AlAg₇ [No. 12], neutral aluminum antisite on the silver site (next to 12 Ag), periodic cell with 32 atoms | r2SCAN meta-GGA | mean outward shift of the defect site's first shell of neighbours -0.027 Å | largest shift of a host atom 0.037 Å
BiNiLaBaO₆ [No. 8], neutral bismuth antisite on the lanthanum site, periodic cell with 40 atoms | r2SCAN meta-GGA | mean outward shift of the defect site's first shell of neighbours 0.031 Å | largest shift of a host atom 0.506 Å
Sn₃Ge₄S₃Te₄ [No. 8], neutral germanium vacancy (site 1 of 4), periodic cell with 42 atoms | r2SCAN meta-GGA | mean outward shift of the defect site's first shell of neighbours 0.138 Å | largest shift of a host atom 0.427 Å
GaIn₆Sb₇ [No. 1], neutral gallium antisite on the antimony site (site 7 of 7), periodic cell with 28 atoms | r2SCAN meta-GGA | mean outward shift of the defect site's first shell of neighbours -0.162 Å | largest shift of a host atom 0.171 Å
Pd8Ga2Ge [Immm], neutral Pd vacancy (next to 2 Ga, 2 Ge and 7 Pd), 33-atom cell | r2SCAN meta-GGA | mean outward shift of the defect site's first shell of neighbours -0.074 Å | largest shift of a host atom 0.442 Å
HgCd₇S₇Se [No. 160], neutral cadmium vacancy (site 7 of 7), periodic cell with 48 atoms | r2SCAN meta-GGA | mean outward shift of the defect site's first shell of neighbours -0.060 Å | largest shift of a host atom 0.134 Å
Sr2MgS3 [P-3m1], neutral Mg vacancy, 24-atom cell | r2SCAN meta-GGA | mean outward shift of the defect site's first shell of neighbours 0.121 Å | largest shift of a host atom 0.144 Å
NbWGe2Si2 [P4mm], neutral Ge vacancy (next to 4 Ge, 1 Nb, 1 Si and 4 W), 24-atom cell | r2SCAN meta-GGA | mean outward shift of the defect site's first shell of neighbours -0.026 Å | largest shift of a host atom 0.192 Å
NiPd₂Se₄ [No. 74], neutral nickel vacancy, periodic cell with 28 atoms | r2SCAN meta-GGA | mean outward shift of the defect site's first shell of neighbours 0.012 Å | largest shift of a host atom 0.089 Å
Sr2ScPt4Zn3 [P-4m2], neutral Sc vacancy, 40-atom cell | r2SCAN meta-GGA | mean outward shift of the defect site's first shell of neighbours -0.040 Å | largest shift of a host atom 0.117 Å
InPb2I5 [Fmmm], neutral Pb vacancy (site 2 of 2), 32-atom cell | r2SCAN meta-GGA | mean outward shift of the defect site's first shell of neighbours -0.006 Å | largest shift of a host atom 0.836 Å
Sb₂STe₂ [No. 8], neutral sulfur vacancy (6-fold site), periodic cell with 30 atoms | rev-vdW-DF2 | mean outward shift of the defect site's first shell of neighbours -0.095 Å | largest shift of a host atom 0.358 Å
CsCl-type NpAs [Pm-3m], neutral Np vacancy, 32-atom cell | GGA-PBEsol | mean outward shift of the defect site's first shell of neighbours 0.038 Å | largest shift of a host atom 0.209 Å
Ba2SrPd4Sn3 [P-4m2], neutral Ba vacancy, 30-atom cell | GGA-PBEsol | mean outward shift of the defect site's first shell of neighbours -0.021 Å | largest shift of a host atom 0.591 Å
AlLa₂SrO [No. 123], neutral oxygen vacancy, periodic cell with 30 atoms | r2SCAN meta-GGA | mean outward shift of the defect site's first shell of neighbours 0.041 Å | largest shift of a host atom 0.064 Å
GaCo₂AgF₈ [No. 65], neutral gallium antisite on the cobalt site, periodic cell with 24 atoms | r2SCAN meta-GGA (remark: not the ground state) | mean outward shift of the defect site's first shell of neighbours -0.160 Å | largest shift of a host atom 0.367 Å
Ti₂TaHfSe₈ [No. 8], neutral selenium vacancy (site 4 of 8), periodic cell with 36 atoms | r2SCAN+D3(BJ) | mean outward shift of the defect site's first shell of neighbours 0.384 Å | largest shift of a host atom 0.445 Å
Sn5Si2Ge7 [R3m], neutral Sn vacancy (site 5 of 5), 42-atom cell | r2SCAN meta-GGA (remark: doubtful: a label or description may not fit the structure that was computed) | mean outward shift of the defect site's first shell of neighbours -0.767 Å
Sn4S3SeTe4 [P3m1], neutral Sn vacancy (site 1 of 4), 36-atom cell | r2SCAN+D3(BJ) | mean outward shift of the defect site's first shell of neighbours 0.078 Å | largest shift of a host atom 2.147 Å
Li2ClBr [P-4m2], neutral Cl vacancy, 32-atom cell | r2SCAN meta-GGA | mean outward shift of the defect site's first shell of neighbours -0.052 Å | largest shift of a host atom 0.067 Å
ScIn4GaN6 [Cm], neutral In vacancy (site 3 of 4), 36-atom cell | HSE06 hybrid DFT | mean outward shift of the defect site's first shell of neighbours 0.161 Å | largest shift of a host atom 0.237 Å
BiAg₆Mg [No. 187], neutral silver vacancy (site 2 of 2), periodic cell with 24 atoms | r2SCAN meta-GGA | mean outward shift of the defect site's first shell of neighbours -0.022 Å | largest shift of a host atom 0.254 Å
ZnHgC₄N₄Se₄ [No. 1], neutral carbon vacancy, periodic cell with 28 atoms | HSE06 hybrid DFT | mean outward shift of the defect site's first shell of neighbours -0.293 Å | largest shift of a host atom 1.012 Å
Sn₂Zn₂CaBa [No. 164], neutral tin antisite on the zinc site, periodic cell with 24 atoms | r2SCAN meta-GGA | mean outward shift of the defect site's first shell of neighbours 0.093 Å | largest shift of a host atom 0.259 Å
CaMg2Zn9 [C2/m], neutral Zn vacancy (site 2 of 3), 36-atom cell | r2SCAN meta-GGA | mean outward shift of the defect site's first shell of neighbours -0.069 Å | largest shift of a host atom 0.160 Å
CuAsO4 [C2/c], neutral Cu-on-As antisite, 36-atom cell | HSE06 hybrid DFT | mean outward shift of the defect site's first shell of neighbours 0.139 Å | largest shift of a host atom 0.182 Å
Ga₄In₂As₅Sb [No. 5], neutral gallium vacancy (next to 3 As and 1 Sb), periodic cell with 24 atoms | r2SCAN meta-GGA | mean outward shift of the defect site's first shell of neighbours -0.501 Å | largest shift of a host atom 2.124 Å
AlCr₈Zr₃ [No. 156], neutral aluminum antisite on the chromium site (site 1 of 4), periodic cell with 36 atoms | r2SCAN meta-GGA | mean outward shift of the defect site's first shell of neighbours 0.064 Å | largest shift of a host atom 0.082 Å
Sn₇Ge₉ [No. 1], neutral tin antisite on the germanium site (site 8 of 9), periodic cell with 32 atoms | r2SCAN meta-GGA | mean outward shift of the defect site's first shell of neighbours 0.114 Å | largest shift of a host atom 0.133 Å
GdSiO [C2/m], neutral Si vacancy, 24-atom cell | GGA-PBEsol | mean outward shift of the defect site's first shell of neighbours -0.141 Å | largest shift of a host atom 0.148 Å
ZrSc₃O [No. 221], neutral scandium antisite on the zirconium site, periodic cell with 35 atoms | r2SCAN meta-GGA | mean outward shift of the defect site's first shell of neighbours 0.043 Å | largest shift of a host atom 0.048 Å
Sn₃TaS₂Se₆ [No. 156], neutral selenium vacancy (site 1 of 6), periodic cell with 48 atoms | r2SCAN+D3(BJ) | mean outward shift of the defect site's first shell of neighbours 0.421 Å | largest shift of a host atom 0.486 Å